Calculated properties

HSE06 hybrid DFT gives the Ga_Zr defect in baddeleyite (ZrO2) (charge 0, spin 1/2, about C1 symmetry, nucleus: O with 3 Zr at 2.03 to 2.18 Å, 2.93 Å from the atom with the most spin) (remark: a lower, rearranged state exists) a spin-up minus spin-down p occupation in the atom's PAW sphere of 0.022 electrons.

ωB97M-V//r2SCAN+rVV10 gives the ligand transfer F* + Al(NMe2)3 → NMe2* + AlF(NMe2)2, which hands NMe2 to a top Li atom (originally bonded to 5 F) on LiF(100) surface (1.18 nm² cell) (remark: not checked against measurements; a surface atom is also pulled from its site; the product has a lower form) an energy of reaction between the separated reactants and the separated products of 2.75 eV and a desorption energy of the gaseous reaction product of 2.00 eV.

rev-vdW-DF2 gives the band of the umbrella of CH3 bonded to Si (3 modes per cell) at the reacting site after the step SiMe3(NMe2) → SiMe3* + NMe2* on bare GaN(10-10) (1.0 nm² cell) (remark: not checked against measurements; the product may have lower forms) an IR intensity per cell with the field normal to the surface of 20 km/mol.

HSE06 on r2SCAN geometries predicts that an O atom (bonded to 3 Ga; 3.34 Å from the defect) at an O vacancy (charge 0; the missing O was bonded to 1 In and 2 Ga; nearest metals In at 1.3 Å, Ga at 1.6 Å, In at 3.5 Å, Ga at 3.5 Å and Ga at 3.5 Å) in amorphous InGaO_x (In/Ga = 1/1) (remark: such values missed their lab check; a learned potential made the glass; includes a lasting rearrangement of the glass) has a ¹⁷O quadrupolar coupling constant C_Q of 5.26 MHz.

G0W0@ωB97X-D3(BJ)//ωB97X-D3(BJ) gives gaseous PtMe2(cod) (name: (1,5-cyclooctadiene)dimethylplatinum) (remark: not checked against measurements) a binding energy of the occupied level numbered 25 from the HOMO, degenerate sets counted once of 24.8 eV and a binding energy of the occupied level numbered 26 from the HOMO, degenerate sets counted once of 26.4 eV.

HSE06 ΔSCF on r2SCAN geometries predicts that an O atom (of a hydroxyl; neighbours Ga at 1.97 Å (which has 5 O), Ga at 2.08 Å (5 O), Ga at 2.11 Å (5 O); H at 0.990 Å; 0.99 Å from the defect) at interstitial H (charge -1; as a hydroxyl; nearest metals Ga at 2.3 Å, Ga at 2.5 Å, Ga at 2.5 Å, Ga at 2.6 Å and Ga at 2.7 Å) in amorphous mixed oxide of indium, gallium and zinc in the atomic proportions 1:4:1 (remark: a learned potential made the glass; it may ionize in a larger cell; metals trap two of the electrons, and in HSE06 such forms are almost never as stable as charge +1; without the cell's charged background, about 0.2 eV higher per unit of positive charge) has an O 1s binding energy relative to the average for oxygen in the defect-free film of 1.26 eV.

optB88-vdW//rev-vdW-DF2 predicts that the reaction 2 MoOCl4(g) + Si2H6(g) → MoSi2(s) + MoO2Cl2(g) + 3 Cl2(g) + 3 H2(g) (remark: this method missed its lab check, putting depositions too far uphill) has a ΔE_elec of reaction of 4.98 eV, a reaction free energy at 200 °C with each gas at 1 bar of 2.67 eV, a reaction free energy at 300 °C with each gas at 1 bar of 2.23 eV and a reaction free energy at 400 °C with each gas at 1 bar of 1.79 eV.

r2SCAN meta-GGA predicts that the Ca_Si defect in palladium silicide Pd2Si in P-62m (the lowest of the inequivalent sites) has a partial charge on calcium from Bader analysis of 1.30 e, an atomic magnetic moment of calcium of 0 Bohr magnetons, a trace of the relaxation volume tensor of 15.3 Å3, a shortest calcium-palladium distance of 2.66 Å and a shortest calcium-silicon distance of 3.33 Å.

r2SCAN with semicore states gives the 36 In atoms in amorphous In-Ga-Zn oxide (In:Ga:Zn = 3:2:1) (defect-free, quenched sample 5) (remark: such values missed their lab check, which had only other elements; a learned potential made the glass) an average absolute nuclear quadrupole coupling constant C_Q of ¹¹⁵In across all sites of 236 MHz, a mean absolute value of C_Q (e²qQ/h) for ¹¹⁵In in the 3 InO4 polyhedra of 281 MHz, a mean absolute value of C_Q (e²qQ/h) for ¹¹⁵In in the 7 InO5 polyhedra of 288 MHz and a mean absolute value of C_Q (e²qQ/h) for ¹¹⁵In in the 26 InO6 polyhedra of 217 MHz.

HSE06 hybrid DFT gives an O vacancy near the interface of amorphous Hf0.5Zr0.5O2 on amorphous SiO2 (1.9 Å into the amorphous Hf0.5Zr0.5O2 from interface 1, total charge +1, reaction: H in the O vacancy → the vacancy + H on a nearby anion) (remark: one path at one site in one model; the products have a lower arrangement; not checked against measurements) an activation energy of the reverse reaction of 0.45 eV and a reaction energy of 2.36 eV.

HSE06 hybrid DFT gives vacancy-mediated lithium diffusion on the zinc sublattice in cubic ZnS (path: the lowest for long-range travel, charge -3) (remark: the pair may not be bound; not checked against measurements) a lowest principal value of the migration dipole tensor, P_saddle − ⟨P_ground⟩ with the ground state averaged over its orientations (positive when it dilates the lattice) of -3.7 eV, an intermediate principal value of the saddle-point elastic dipole tensor relative to the orientation-averaged ground state (positive = expansive) of -0.9 eV and a highest principal value of the activation elastic dipole tensor (saddle point minus orientation-averaged ground state, positive for expansion) of 2.7 eV.

PBEsol ΔSCF on r2SCAN+rVV10 geometries gives a C atom (in CO; bonded to O, and to 4 W of the surface) of the adsorbed product of the step CCTBA → CO* + C11H10Co2O5* (CCTBA dissociates at its Co-C bond) on clean W(110) (coverage 0.88 per nm²) (remark: not checked against measurements; the product may have lower forms) a core-level C 1s binding-energy shift (relative to C bonded to O and Co in gaseous CCTBA, a mean over 6 such atoms, after adding the adsorbate-free surface's work function) of -3.40 eV.

GGA-PBEsol predicts that copper diffusion along the Σ11 (113)[1-10] symmetric tilt grain boundary in face-centered cubic rhodium (remark: the same calculation in r2SCAN missed its lab check) has a vacancy-mediated migration barrier of substitutional Cu on Rh sites along [1-10], as an Cu–vacancy pair of 0.96 eV, a vacancy-mediated migration barrier of substitutional Cu on Rh sites along [33-2], as an Cu–vacancy pair of 1.65 eV, an E_m^[1-10] (Cu interstitial/interstitialcy) of 1.92 eV and an E_m^[33-2] (Cu interstitial/interstitialcy) of 1.92 eV.

HSE06//r2SCAN+rVV10 predicts that the reaction O(surface) + H2S(g) → S(surface) + H2O(g) on initially bare rutile SnO2(110), after replacing 2.3 O per nm² by S (1.29 nm² cell) (remark: not checked against measurements; sensitive to the slab's thickness) has an avg. reaction energy, zero to current coverage of -0.68 eV and an avg. reaction energy, initial coverage 1.6 nm⁻², final coverage as stated of -0.60 eV.

rev-vdW-DF2//r2SCAN+rVV10 predicts that the reaction Si2H6(g) → SiH3* + SiH3* (dissociative adsorption; SiH3 goes to the In atom and SiH3 to the P atom) at two bonded surface atoms (bare In and bare P) on clean InP(111)A-2×2 (1.80 nm² cell) (remark: r2SCAN+rVV10 missed its lab check on barriers) has an activation barrier from the adsorbed state of 1.34 eV, a ΔE_TS with reactants at infinite separation as reference of 1.00 eV, a reverse reaction barrier of 1.36 eV and an overall activation energy, largest rise from any state to a later one of 1.34 eV.

ωB97M-V//ωB97X-D3(BJ) gives gaseous SbH(iPr)2 (name: hydridodiisopropylantimony) (remark: not checked against measurements) a vertical ionization energy of 8.23 eV and an IE_ad of 7.77 eV.